HSE predicts that vanadium incorporated on the Si sublattice in 4H-carborundum (site 2a at 0 0 0) has a (0/+1) charge transition level above the VBM of 1.07 eV, a donor ionization energy (0/+1) of 2.07 eV, an acceptor ionization energy (-1/0) of 1.93 eV and a (-1/0) charge transition level below the CBM of 1.21 eV. As measured, SiC (4H, P63mc) has a defect level above the valence band of 1.4 eV (for V, donor), a defect level below the conduction band of 1.6 eV (for V, deep donor, substitutional), a defect level below the conduction band of 0.9 eV (for V, acceptor, V1/V2 centre, DLTS) and a defect level below the conduction band of 0.97 eV (for V, acceptor, V4+/V3+, radiotracer DLTS).
r²SCAN+rVV10 with HSE06 band edges predicts that a Mg vacancy in AgMg2InSe4 in No. 121 (remark: further charges may be stable) has a number of unpaired electrons in the +2 charge state of 0.00, a number of unpaired electrons in the -1 charge state of 1 and a number of unpaired electrons in the -2 charge state of 0.00.